CuAg3 [I4/mmm]
functional: optB88-vdW
density of states within about 0.2 eV of the Fermi energy: 0.285 states/eV per atom
average electron speed at the Fermi level: 12.63 10⁵ m/s